Si(100)-(2×1) fully covered by NH₂–Si–Si–H dimers, all oriented the same way within the row, etch step (*Si)2(*SiH)Si(NH2) + H2O(g) + H2O(g) → (*Si)2(*SiH)Si(OH) + H2O(g) + NH3(g) (H2O replacing NH2, with a second H2O as the proton's relay), simulation cell of 1.18 nm² by transition-state theory on HSE06-D3(BJ)//r2SCAN+rVV10 (remark: r2SCAN+rVV10 missed its lab check on barriers) → log10 of the rate constant in s⁻¹ for reaction from the adsorbed state at 25 °C -4.3, log10 of the rate constant in s⁻¹ for reaction from the adsorbed state at 250 °C 1.9, log10 of the rate constant in s⁻¹ for reaction from the adsorbed state at 600 °C 5.1
α-cristobalite SiO2(101) with 4.9 single silanols per nm², reaction O-BCl2* + NH3 → O-BCl(NH2)* + HCl (co-reactant's ligand exchange; following O-H* + BCl3 → O-BCl2* + HCl; the grafted B is bonded to one O of the surface), 1.63 nm² cell by transition-state theory on r2SCAN+rVV10 (remark: this method missed its lab check on barriers; the products lie above the transition state) → log10 of the rate constant in s⁻¹ from the adsorbed state at 100 °C 0.4, log10 of the rate constant in s⁻¹ from the adsorbed state at 200 °C 3.1, log10 of the rate constant in s⁻¹ from the adsorbed state at 300 °C 4.9, log10 of the rate constant in s⁻¹ from the adsorbed state at 400 °C 6.2